When an N vacancy near the interface of SiO2 deposited on the polar faces of Al0.25Ga0.75N (3.9 Å into the Al0.25Ga0.75N from interface 1, the metal face, (0001), of Al0.25Ga0.75N against SiO2, total charge +2, reaction: H in the N vacancy → the vacancy + H on a nearby anion) is calculated with r2SCAN + harmonic transition-state theory (remark: one path at one site in one model; only H's modes are counted; no tunnelling; not checked against measurements), the forward kinetic isotope effect, k_H/k_D, at 125 °C is 1.2 and the forward kinetic isotope effect, k_H/k_D, at 400 °C is 1.3.

We ran r2SCAN + harmonic transition-state theory on an O monovacancy close to the am-SiO2/beta-Ga2O3(-201) heterointerface (5.1 Å into the amorphous SiO2 from interface 1, total charge 0, reaction: Si-Si + HF → Si-F + H-Si) (remark: one path at one site in one model; an end point may not be fully relaxed; only H's modes are counted; no tunnelling; not checked against measurements) and found that its forward kinetic isotope effect, k_H/k_D, at 125 °C is 4.1, its forward kinetic isotope effect, k_H/k_D, at 400 °C is 2.5, its hydrogen-to-deuterium isotope effect on the backward reaction rate at 125 °C is 3.0 and its hydrogen-to-deuterium isotope effect on the backward reaction rate at 400 °C is 2.0.

When O vacancy near the amorphous HfO2/amorphous SiO2 interface (model 2) (1.2 Å into the amorphous SiO2 from interface 1, total charge 0, reaction: Si-Si + HF → Si-F + H-Si) is calculated with r2SCAN + harmonic transition-state theory (remark: one path at one site in one model; an end point may not be fully relaxed; may include a change elsewhere in the stack; the reactants have a lower arrangement; only H's modes are counted; no tunnelling; not checked against measurements), the forward kinetic isotope effect, k_H/k_D, at 125 °C is 3.7 and the forward kinetic isotope effect, k_H/k_D, at 400 °C is 2.4.